Simulation summary

At the r²SCAN level, Ti₄NiGaN₂ in P6̄m2, No. 187 (-1.5% uniaxial strain along [1-100], other dimensions held) shows a ⟨d_NN⟩ of 2.211 angstrom, a smallest first-neighbour distance of gallium of 2.754 angstrom and a longest Ga bond length in the first coordination shell of 2.973 angstrom.